First-principles data

(100) Ge1 Hf1 O8 Sn2 surface in Cmmm, 9.9 Å film / HISS+SOC / ionization potential: 8.62 eV
(010) ordered Sc0.5Ga0.5N surface in Cm, 8.4 Å film / HISS / ionization potential: 5.12 eV
Sr2GeO4 (strontium orthogermanate) in P2_1/m, (100)-oriented surface, 10.8 Å film / PBEsol / ionization potential: 5.76 eV
(10-10) Cd2 Mg1 S3 surface in P-3m1, 13.1 Å film / HSE06 / ionization potential: 6.81 eV
(001) Ba1 Sn2 Te3 surface in C2/c, 8.7 Å film / PBEsol / ionization potential: 4.37 eV
ordered InSe0.75S0.25 in P2/m, atomically thin sheet, 2 layers / r2SCAN+rVV10 / ionization potential: 6.00 eV
(100) Cs2 H4 Pt1 surface in P4_2/mnm, 15.2 Å film / TPSS / ionization potential: 4.14 eV
B1 O3 Sb1, Zn_Sb center in a sheet, 1 in 6 / HSE06 (remark: doubtful) / ionization potential: 6.99 eV